Computed values

orthorhombic UCo$_2$Si$_2$ in Fmmm, (001) biaxial strain, ε = +1%; DFT-PBEsol; cell length a 5.473 Å; lattice parameter b 5.477 Å; lattice constant c 9.358 Å; crystal density 9.757 g/cm3; mean nearest-neighbor separation 2.403 Å; shortest Si–neighbor distance in the first coordination shell 2.258 Å
rhombohedral Pb$_4$SnSe$_2$Te$_3$ in R$\bar{3}$m; DFT-HSE06; cell length a 4.484 Å; lattice constant c 54.95 Å; crystal density 7.750 g/cm3; mean nearest-neighbor separation 3.154 Å; shortest Sn–neighbor distance in the first coordination shell 3.059 Å; largest Sn–ligand distance in the first coordination shell 3.059 Å